Computed values

Task: estimate the DFT (r2SCAN) result for GdAuSe₂ (#113).
Answer: formation energy -1.29 eV per atom